Simulation summary

Task: estimate the r2SCAN molecular dynamics result for the recoil ejection of AlF2 from the surface of amorphous Al2O3 with fluorine, reconstructed (E_kick = 22.45 eV away from the surface along its normal, on AlF2 as a whole incl. bridging ligands, single run, 4 Al-O and 2 F-Al anchoring bonds, Al 2.99 Å below the topmost atom, 1.11 nm² cell, 0 K) (remark: a learned potential made the glass).
Answer: kinetic energy of the AlF2 along the normal (at 57.02 fs) 7.24 eV, kinetic energy of the AlF2 along the normal (at 69.46 fs) 5.68 eV, kinetic energy of the AlF2 along the normal (at 80.54 fs) 4.76 eV, kinetic energy of the AlF2 along the normal (at 95.97 fs) 4.04 eV, kinetic energy of the AlF2 along the normal (at 110.27 fs) 3.74 eV and kinetic energy of the AlF2 along the normal (at 124.94 fs) 3.58 eV